[r²SCAN+rVV10] non-crystalline Al2SiO5, reaction Al-O + NH3 → Al-NH2 + H-O of one molecule with one Al-O bond, at one 1.8 Å bond picked as typical, with the attacked Al bonded to 4 O, and the leaving O to 1 Si and 2 Al at angles of 92° and 138° to the bond, in the product (remark: a learned potential made the glass; other bonds change too): Bader charge of the attacked Al = 2.48 e, Bader charge of the leaving O = -1.54 e, Bader charge of the molecule's N = -1.65 e, Bader charge of the transferred H = 0.66 e
[r²SCAN+rVV10] amorphous LaAlO3, reaction Al-O + CH3OH → Al-OCH3 + H-O of one molecule with one Al-O bond, at one 1.81 Å bond picked as typical, with the attacked Al bonded to 4 O, and the leaving O to 2 Al and 2 La at angles of 94°, 97° and 158° to the bond, at the transition state (remark: a learned potential made the glass; other bonds change too; the attacked bond doesn't fully break): Bader charge of the attacked Al = 2.47 e, Bader charge of the leaving O = -1.54 e, Bader charge of the molecule's O = -1.28 e, Bader charge of the transferred H = 0.63 e